Simulation summary

Compound  System  Functional  Remark  Result
the reaction MoCp(CO)2(NO)* → MoCp(CO)2* + NO* on Mo(321) precovered with 1.8 (Cp) per nm²  1.67 nm² cell  rev-vdW-DF2  this method missed its lab check on clean surfaces' barriers; the saddle has no imaginary mode on a rigid slab  transition-state energy relative to the gas-phase reactant -4.60 eV
HfO2(-111) (monoclinic, hydroxylated, terminal OH 2.3/nm², bridging OH 2.3/nm²)  band of the C-C stretch of CH3 bonded to C (2 modes per cell) at the reacting site after the step O-H* + GaEt3 → O-GaEt2* + C2H6, 1.3 nm² cell  GGA-PBEsol  the product may have lower forms  mean internuclear distance r of the bonds taking part in the stretch 1.526 angstrom